DFT results

r2SCAN ΔSCF on r2SCAN+rVV10 geometries predicts that a surface Al atom (bonded to F and 3 N; 1.7 Å below the adsorbate-free surface's top heavy atom; one of 2 alike) beside intact adsorbed SiCl4 on F/AlN(0001) at θ = 0.75 F per surface Al (adsorbate coverage of 1.00 per nm²) (remark: its lab check passed, but had no case like this; the slab has an unscreened polarization field; the slab's own field lowers the top's lines by roughly 0.55 eV against the substrate's; its calibration, in a metal, may not carry over; at best metastable, as a reacted form is lower; a bond of the surface opens) has an E$_B$(Al 2p3/2) (adsorbate-free surface E$_{vac}$ = 0, calibrated to one experimental line) of 79.56 eV. PBEsol ΔSCF on r2SCAN+rVV10 geometries predicts that a surface Al atom (bonded to 3 O, and to N of the adsorbate; 0.3 Å above the adsorbate-free surface's top heavy atom) beside intact adsorbed SiH2(NMe2)2 on bare α-Al2O3(0001) (coverage 0.73 per nm²) (remark: its lab check passed, but had no case like this; partly dissociated, with a bond stretched by over 18%; its calibration, in a metal, may not carry over; a bond of the surface opens) has an E$_B$(Al 2p3/2) (adsorbate-free surface E$_{vac}$ = 0, calibrated to one experimental line) of 77.74 eV.